Computed values

Compound; Symmetry; Case; Theory; Remark; Atomic volume [A^3/atom]
NaLiPdF6; P312; -; SevenNet-0 (machine-learned potential); -; 13.2
KAgO2; No. 12; -; MACE-MPA-0 (machine-learned potential); -; 17.3
ordered MgS0.25Se0.5Te0.25; No. 115; -1.6% uniaxial strain along [110]; PET-OMat-S (machine-learned potential); -; 27.6
TiVSn2O8; Immm; -; HSE06; -; 11.0
Zr2RuHg; P4/mmm; -; PET-OMat-S (machine-learned potential); -; 19.7
LuHf2NbO8; No. 82; -; PBEsol; -; 11.3
Li2CaTiO4; No. 121; -; PBEsol+D3(BJ); -; 10.5
Cu3Al2; No. 139; -; PET-OMAD-S (machine-learned potential); -; 12.5
Ga2SSe2; No. 109; -; r2SCAN; -; 27.7
SrCaAuAl; Amm2; -; PET-OMAD-S (machine-learned potential); -; 28.3
Ru2Co3Ag; No. 123; -; HSE06; doubtful: it relaxed to a cell whose proportions differ from the given one's by over 8%; 14.0
LuZrTi2P2; No. 107; +1.5% biaxial strain in the (001) plane; OFR2; -; 17.2